Simulation summary

crystal & symmetry & theory & EFG V_zz (Zn) [×10²¹ V/m²] & electric field gradient asymmetry η at the zinc nucleus & Zn quadrupolar coupling constant C_Q (absolute value) [MHz] & frequency of the uppermost Zn NQR line [MHz] \\
\hline
Cu₃Au₈Zn₂ & Cmmm & r2SCAN meta-GGA & -3.97 & 0.11 & 11.7 & 3.51 \\